Computed values

[HSE] O_i near the a-HfO2/a-InGa3Zn2O8 interface, 5.9 Å into the amorphous InGa3Zn2O8 from interface 1, bonded to 1 Ga + 1 O + 1 Zn at charge 0, bonded to 3 Ga at charge -2 (remark: one site in one model; shallow levels aren't counted; includes a wider rearrangement of the stack; its depth differs with its charge): stable charge with the Fermi level at the VBM of amorphous InGa3Zn2O8 = 0.00 e, stable charge with the Fermi level at the CBM of amorphous InGa3Zn2O8 = -2 e